step in which adsorbed CH$_{3}$C(C)CH and adsorbed O react to give adsorbed CH$_{3}$C(C)C and adsorbed OH on Ru(0001) by r2SCAN+rVV10//rev-vdW-DF2 (remark: the same calculation in rev-vdW-DF2 missed its lab check) => activation energy relative to the separately adsorbed reactants 1.86 eV
Langmuir–Hinshelwood step RhCl3* + SiCl3* → RhCl2* + SiCl4* on the Si termination of RhSi(011) (structure type MnP, lattice constants b < a < c) by rev-vdW-DF2 (remark: this method missed its lab check; further bonds break past the saddle) => activation energy relative to the separately adsorbed reactants 1.11 eV
oxygen vacancy near the a-Al$_{2}$O$_{3}$/a-InGaZn$_{4}$O$_{7}$ interface, 0.1 Å into the amorphous Al2O3 from interface 1, total charge +2, reaction: H in the O vacancy + H on a nearby anion → the vacancy + H2 by r2SCAN + harmonic transition-state theory (remark: one path at one site in one model; an end point may not be fully relaxed; more than one step, with one saddle converged; only H's modes are counted; no tunnelling; not checked against measurements) => deuterium kinetic isotope effect (k$_{H}$/k$_{D}$) for the backward reaction at 125 °C 2.9, deuterium kinetic isotope effect (k$_{H}$/k$_{D}$) for the backward reaction at 400 °C 2.2
c-boron nitride, Ga atom occupying a B lattice site (Ga$_\text{B}$), neutral by PBEsol (partly with r2SCAN force constants) + T-matrix and Boltzmann transport (remark: the same calculation in r2SCAN missed its lab check) => 300 K lattice thermal conductivity at a defect density of 1E17 cm-3 864 W/(m K), phonon heat conductivity for 1 × 10¹⁸ defects per cubic centimetre at room temperature 829 W/(m K), phononic thermal conductivity at room temperature with 1 × 10¹⁹ defects per cubic centimetre 682 W/(m K), κ$_{L}$ at room temperature with 1 × 10²⁰ defects/cm³ 361 W/(m K), κ$_{L}$ at room temperature with 1 × 10²¹ defects/cm³ 111 W/(m K)
F dopant at the O site of amorphous In-Zn-O with cation ratio In:Zn = 1:1, at an O site originally bonded to In at 2.08 Å, In at 2.12 Å, In at 2.15 Å, Fermi level at the conduction band minimum, against ½F2 and ½O2 by r²SCAN (remark: a learned potential made the glass; not checked against measurements; one site in one model; may include the glass's own relaxation) => formation energy at charge +1 -1.44 eV
first intermediate in the aqueous cleavage of the Si-O bond of SiF3-OSi(OH)3 (a cluster model of SiO2) by water (helped by NH4⁺), 3 further explicit waters, etchant at 1 mol/L, associative path; at this point: adduct by B3LYP-D4/C-PCM => Si(central)–O(leaving) bond length 1.628 Å
an O vacancy holding one H in amorphous InGaZnO4 of low density (5.24 g/cm³), mean over sites, Fermi level at the conduction band minimum, against ½O2 and ½H2 by HSE (remark: a learned potential made the glass; not checked against measurements; some of its traps are shallow in r2SCAN, and may ionise in a larger cell) => formation energy at charge -1 4.21 eV
diamond cubic silicon in Fd$\bar{3}$m, Cr–C complex (Cr$_\text{i}$–C$_\text{Si}$), in its lowest form at each charge by HSE (remark: the pair may not be bound) => ΔE$_{form}$ at ε$_{vol}$ = -1.5% (hydrostatic), q = +1, E$_{F}$ at VBM -136 meV, ΔE$_{form}$ at ε$_{vol}$ = +1.5% (hydrostatic), q = +1, E$_{F}$ at VBM 131 meV, change in defect formation energy at -2% biaxial strain in the (001) plane, most favorable orientation, charge state +1, Fermi level at the VBM -206 meV, change in defect formation energy at +2% biaxial strain in the (001) plane, most favorable orientation, charge state +1, Fermi level at the VBM 351 meV, formation enthalpy change of the defect in charge state +1 with uniaxial loading along [110] to -1% strain, preferred orientation, Fermi energy at the valence-band edge -10 meV, formation enthalpy change of the defect in charge state +1 with uniaxial loading along [110] to +1% strain, preferred orientation, Fermi energy at the valence-band edge 83 meV
reaction MoO2Br2(g) + H2O(g) → Mo(s) + 3/2 O2(g) + 2 HBr(g) by RPBE//rev-vdW-DF2 (remark: this method missed its lab check, putting depositions too far uphill) => reaction energy (electronic) 7.96 eV, reaction free energy at 200 °C with each gas at 1 bar 6.84 eV, reaction free energy at 300 °C with each gas at 1 bar 6.65 eV, reaction free energy at 400 °C with each gas at 1 bar 6.46 eV
alpha-quartz SiO2 in P3221, B on Si's site next to B on Si's site, charge -1, C1 symmetry, local vibrational mode: the 2nd highest of 3, shared by the defect's B and B, in a phonon gap by r²SCAN (remark: may lie within the host's longitudinal optical band) => proportion of the vibrational mode's kinetic energy carried by the defect B with the larger separation from its closest O 0.38, proportion of the vibrational mode's kinetic energy carried by the defect B with the smaller separation from its closest O 0.15, fraction of the mode's kinetic energy on a nearby Si atom (larger contribution of 2 such atoms) 0.11, modal KE fraction (nearby Si, lower value of 2) 0.06, modal KE fraction (O neighbour, 1.44 Å from defect B) 0.05, modal KE fraction (O neighbour, 1.45 Å from defect B) 0.03
gas-phase reaction HfCp2Cl2 + HF → HfCpFCl2 + CpH by transition-state theory on ωB97M(2)//PBE0-D3(BJ) (remark: not checked against measurements; the barrier from the reactants' complex may be much higher) => log10 of the effective first-order rate constant in s⁻¹ for 100 Pa of coreactant at 200 °C -8.5, log10 of the effective first-order rate constant in s⁻¹ for 100 Pa of coreactant at 300 °C -6.6, log10 of the effective first-order rate constant in s⁻¹ for 100 Pa of coreactant at 400 °C -5.2
the reaction PtI2* → PtI* + I* on Si-terminated PtSi(011) (axes b < a < c) by harmonic transition-state theory on optB88-vdW//rev-vdW-DF2 (remark: the same calculation in rev-vdW-DF2 missed its lab check on barriers) => decadic logarithm of the forward rate coefficient in s⁻¹ at 200 °C 9.7, decadic logarithm of the forward rate coefficient in s⁻¹ at 300 °C 10.2, decadic logarithm of the forward rate coefficient in s⁻¹ at 400 °C 10.6, log10 k$_{b}$ (s⁻¹ per site, unit coverages) at 300 °C 9.6
uptake of one C$_{4}$H$_{7}$NO$_{4}$ molecule by [TaO(OH)$_{3}$(H$_{2}$O)$_{2}$](aq) to produce [Ta(C$_{4}$H$_{5}$NO$_{4}$)(OH)$_{3}$](aq) with loss of 3 H$_{2}$O, ligand, in any protonation state: iminodiacetate by r2SCAN-D4/SMD//B3LYP-D4 with no outer waters (remark: not checked against measurements, and ωB97M-V/SMD's mean absolute error on binding constants is 8.1 log units) => log10(K$_{eq}$) at T = 25 °C 12.6
amorphous In-Ga oxide (In:Ga = 3:1), O atom (bonded to 3 In at 2.02 to 2.11 Å), defect-free, quenched sample 2 by HSE06 on r2SCAN geometries (remark: such values missed their lab check; a learned potential made the glass) => ¹⁷O QCC (C_Q) 5.21 MHz
RuOF$_{3}$ + SiH$_{3}$F abstraction channel of the gas-phase RuOF$_{4}$ + SiH$_{3}$ reaction by ωB97X-D3(BJ) => length of the first reactant's ruthenium–fluorine bond undergoing reaction 1.83 Å, Mayer bond order of the reacting Ru-F bond in the first reactant 0.83, Hirshfeld charge q_Ru in reactant 1 1.00 e
removal of one iodine atom from an isolated AsI$_{2}$ molecule to leave AsI by r2SCAN-D4//ωB97X-D3(BJ) (remark: not checked against measurements) => BDE at 0 K 2.05 eV